[PET-OMAD-S (machine-learned potential)] hexagonal KICl2 [P6_3/mmc], sodium-for-potassium substitution, 1-in-8 replacement: ΔE_sub = 0.5 eV
[HISS] monoclinic NaAuSe2 [P2_1/c], (010) slab, 16.7 Å thick film: EA = 4.7 eV
[rev-vdW-DF2] monoclinic ordered GaTe0.625Se0.125S0.25 [Pm]: alloy formation enthalpy from the Pm parent compounds Ga8Te5Se3 and Ga8Te5S3 = 1.453 meV/atom
[r2SCAN+SOC] Au8CuIn2 [Immm]: D(E) averaged from about 0.4 eV below to about 0.4 eV above EF = 0.319 states/eV per atom
[hybrid DFT (HSE06)] monoclinic FrLi2AgS2 [C2/m]: E_form = -0.9 eV/atom
[PBEsol+DMFT] monoclinic YVOSe2 [C2/m], barium-for-yttrium substitution, 1-in-6 replacement: largest paramagnetic-state d-shell local moment at long times = 2.101 Bohr magnetons, highest instantaneous on-site magnetic moment of the d electrons = 2.471 Bohr magnetons
[optB86b-vdW] K2NaZnF6 [I4/m], Cd substituting for Zn, 1 in 4 (remark: doubtful: it includes the strain energy of another functional's geometry): ΔE_sub = 1.1 eV
[HSEsol] YAlCO [R-3m], (11-20) surface, 6.9 Å film: calculated minimum direct band gap = 2.179 eV
[PBEsol+SOC] Np2NSb [R-3m], (11-20) surface, 6.7 Å film: surface energy = 1.3 J m⁻²
[hybrid DFT (HSE06)] Nb4AlC2P [P-6m2], (11-20) surface, 4.8 Å film: calculated E_gap = 0.0 eV
[vdW-DF-cx] La3IrAu [Cmcm] (remark: doubtful: it includes the strain energy of another functional's geometry): E_form = -0.6 eV/atom
[PET-MAD-S 1.6 (machine-learned potential)] hexagonal Y4ZnN3 [P6_3/mmc], neutral vacancy on the nitrogen sublattice (site 1 of 2), 48-atom cell, chemical potentials of the pure elements: defect formation enthalpy ΔHf = 4.4 eV
[DFT (r2SCAN)] orthorhombic Ba2Sr3Pd [Immm], (100) slab, 6.6 Å thick film: E_vac − EF = 2.5 eV
[SCAN+rVV10] tetragonal Sc2TiN3 [I4/mmm], boron-for-nitrogen substitution (next to 5 Sc and 1 Ti), 1-in-15 replacement: D(E) averaged from about 0.4 eV below to about 0.4 eV above EF = 0.171 states/eV per atom
[HSE06+D3(BJ)] monoclinic HfTaTi2Se8 [Cm], neutral selenium self-interstitial, 36-atom cell, chemical potentials of the pure elements (remark: doubtful: it includes the strain energy of another functional's geometry): defect formation enthalpy ΔHf = 1.7 eV
[MACE-MPA-0 (machine-learned potential)] TaMo5Mn2Ru4 [I4mm]: E_form = 0.0 eV/atom